NbTa5Hf2C6 (R3m, no. 160), middle impurity pair
functional: PET-OMAD-S (machine-learned potential)
E(pair) − E(isolated defects): 0.032 eV

Ni6Rh5Co3Pt2 (Fmm2, no. 42)
functional: SevenNet-0 (machine-learned potential)
formation enthalpy: 0.06 eV per atom